Simulation summary

optPBE-vdW run on orthorhombic CrBrI₂ (#63) (remark: not the ground state) finished: net moment = 0.75 μB/atom
HSE06+D3 run on tetragonal HgF (#139), 0.5 GPa finished: calculated smallest direct gap = 3.646 eV
r2SCAN run on tetragonal HfTiAg₁₀ (#139), under uniaxial strain of +0.5% in the [001] direction finished: lattice constant a = 4.131 Å, lattice constant c = 24.70 Å, density = 10.28 g/cm³, mean distance to the nearest neighbour = 2.901 Å, shortest distance from Ag to its first shell of neighbours = 2.889 Å, longest distance from Ag to its first shell of neighbours = 2.949 Å
SCAN run on rhombohedral PdSe (#166) (remark: doubtful: it includes the strain energy of another functional's geometry) finished: energy of formation = -0.25 eV/atom
HSE06 run on tetragonal La₂CoIn₈ (#123) finished: volume = 24.6 Å³/atom
HSE06 run on orthorhombic AsNO (#24), at the lattice parameters of PNO finished: bulk modulus = 79 GPa
PBEsol run on trigonal Hf₆ScGaN (#156) finished: lowest optical phonon at the zone centre (negative if imaginary) = 42.14 cm⁻¹
PBEsol run on tetragonal CaCo₂Ga₂ (#139), at the lattice parameters of CaCo₂Si₂ finished: density of states within about 0.2 eV of the Fermi level = 0.691 states/eV per atom
HSE06 run on tetragonal MgTl₂CdF₆ (#123) finished: energy of formation = -2.51 eV/atom
BLYP run on cubic NaBaTiBiO₆ (#216), +1% (001) biaxial strain, out-of-plane dimension fixed (remark: doubtful) finished: hole mass (harmonic mean over directions) = 1.400 m_e
r2SCAN run on YbMn2Ge2 (I4/mmm), +1.6% biaxial strain in the (001) plane (remark: not the ground state; 4f moments left out) finished: net moment = 1.54 μB/atom
r2SCAN run on monoclinic IrNiAg₃Ru₂ (#8) finished: density of states within about 0.2 eV of the Fermi level = 0.783 states/eV per atom, spin polarisation near the Fermi level = -12.54 %, largest spin moment on one atom = 1.742 μB